Computed values

orthorhombic CrFeB (space group No. 46) by DFT-r2SCAN → resistivity times mean free path along worst axis 30.9 ×10⁻¹⁶ Ω m²